Simulation summary

We ran r2SCAN on Mg2SnSiO6 [C2/m] and found that its highest zone-centre vibration of the computed cell is 757.2 cm⁻¹. When Cd2MnI5Cl [Cm] is calculated with r²SCAN+rVV10, the highest zone-centre vibration of the computed cell is 198.8 cm⁻¹, the largest spin moment on one atom is 4.523 μB and the energy of mixing from Cd2MnI6 and Cd2MnCl6 in the P-31m structure is 11.69 meV/atom. When Li₅AgIn₂Al₄Se₁₂ [I4̄, No. 82] is calculated with HSE06, the highest zone-centre vibration of the computed cell is 388.0 cm⁻¹ and the energy of mixing from Ag3InAl2Se6 and Li3InAl2Se6 in the I-4 structure is 0.450 meV/atom. We ran PET-OMat-S (machine-learned potential) on MnInCd [Pmmm, No. 47] (constrained to the MnInAl lattice) and found that its highest zone-centre vibration of the computed cell is 300.0 cm⁻¹. When Sr₄Bi₂O [I4/mmm, No. 139] is calculated with PBEsol, the highest zone-centre vibration of the computed cell is 274.8 cm⁻¹. When ZnCN₂ [C2/m, No. 12] is calculated with PBEsol, the highest zone-centre vibration of the computed cell is 2048 cm⁻¹. We ran r2SCAN on RbIBrCl [R3m] and found that its highest zone-centre vibration of the computed cell is 230.4 cm⁻¹ and its energy of mixing from RbIBr2 and RbICl2 in the R-3m structure is 4.089 meV/atom. When tetragonal AgInSe₂ is calculated with PBEsol, the highest zone-centre vibration of the computed cell is 203.2 cm⁻¹. When In₂GaAsPSb [P1, No. 1] is calculated with PBEsol, the highest zone-centre vibration of the computed cell is 336.3 cm⁻¹ and the energy of mixing from In2GaAs2Sb and In2GaP2Sb in the Cm structure is -3.659 meV/atom. When MgInI2Cl [P4/mmm] is calculated with MACE-MPA-0 (machine-learned potential), the highest zone-centre vibration of the computed cell is 341.5 cm⁻¹. We ran PET-MAD-S 1.6+D3(BJ) (machine-learned potential) on PbCd₄Te₄Se [Imm2, No. 44] and found that its highest zone-centre vibration of the computed cell is 171.1 cm⁻¹. We ran rVV10 on MgZn₂Cl₆ [C2/m, No. 12] and found that its highest zone-centre vibration of the computed cell is 317.9 cm⁻¹.